Computed values

LDA gives niobium phosphide (NbP) (F$\bar{4}$3m) (remark: doubtful: it includes the strain energy of another functional's geometry) a relative total energy (I41md phase taken as zero) of 1101 meV atom⁻¹.
PW91 predicts that tantalum arsenide (TaAs) (F$\bar{4}$3m) (remark: doubtful: it includes the strain energy of another functional's geometry) has a relative total energy (I41md phase taken as zero) of 1022 meV atom⁻¹.